Simulation summary

## Nb2O5 in P21/m, T/K = 600
r2SCAN+rVV10 results
lattice thermal conductivity κ_l in the b direction: 5.6 W m-1 K-1

## BaSrZnP2 in Cmc21
r2SCAN+rVV10 results
energy above hull (E_hull): 0.0 meV atom⁻¹
E_coh per atom: 3.71 eV/atom
crystallographic density D_x: 4.41 g/cm3